First-principles data

Q: What does HISS give for V_O with NH added, near the amorphous HfO2/amorphous Al2O3 interface (0.1 Å into the amorphous Al2O3 from interface 1) (remark: one site in one model; shallow levels aren't counted; the passivant doesn't stay bonded at the defect; includes a wider rearrangement of the stack; a more oxidized form may be more stable; its depth differs with its charge)?
A: The most stable defect charge state with the Fermi energy at the amorphous HfO2 valence-band edge is 6 e and the stable charge state with the Fermi level at the conduction band minimum of a-HfO2 is -2 e.